Simulation summary

PET-OMAD-S (machine-learned potential) run on CdGaSbTe (R3m, rhombohedral) finished: energy of formation = -0.23 eV/atom
DFT (PBEsol) run on Ni4AgAl5 (P4/mmm) finished: energy of formation = -0.56 eV/atom